Calculated properties

transition-state theory on HSE06-D3(BJ)//r2SCAN+rVV10 with a CCSD(T) cluster correction gives the reaction O-P(NMe2)2* + H2O → O-P(NMe2)(OH)* + HNMe2 (co-reactant's ligand exchange; following O-H* + P(NMe2)3 → O-P(NMe2)2* + HNMe2; the grafted P is bonded to one O of the surface) on OH-terminated α-cristobalite SiO2(101) with 4.9 OH nm⁻² as single silanols (slab area 1.63 nm² per cell) (remark: r2SCAN+rVV10 missed its lab check on barriers; a higher saddle may lie on the way; a lower path may exist) a log10 of the first-order rate constant in s⁻¹ for barrier crossing from the adsorbed state at 300 °C of -3.1 and a log10 of the first-order rate constant in s⁻¹ for barrier crossing from the adsorbed state at 400 °C of -0.6.

r2SCAN+rVV10 gives a free-standing (010) film of 6 cation layers cut from polar orthorhombic (Pca21) HfO2 (polar axis c, 2×1 cell, bare, doped with 2 N for O and 1 O vacancy per 53 Å² cell, dopants in the outermost cation layer at the face with the higher vacuum level before doping) (remark: not checked against measurements) a N dopant formation energy with NH3 as the source and H2O as the sink of 2.716 eV per N and a vacuum-level shift on doping at the face where the level was initially higher minus that at the face where it was initially lower of -0.33 eV.

RPBE//rev-vdW-DF2 gives the reaction Ru(CH3C(CH)CHC(CH2)CH3)* → Ru* + CH3C(CH)CHC(CH2)CH3* on Ru(10-15) precovered with 13.3 O per nm² (1.35 nm² cell) (remark: the layer rearranges into a higher form than its reference, and a lower one may exist; the search may have missed a lower arrangement of the layer) a transition-state energy relative to the adsorbed reactant of 5.65 eV and an E_a of the reverse step, with the products adsorbed apart as the reference of 3.71 eV.

rev-vdW-DF2 gives the reaction H2* → 2 H* on Al/Co-terminated CoAl(110) precovered with 7.7 CH3 per nm² (cell cross-section 0.91 nm^2) (remark: this method missed its lab check on clean surfaces' barriers; the clean surface's value is doubtful; it binds differently on the clean surface) a ΔE_TS relative to the clean surface (gas-phase reference for both) of 1.10 eV.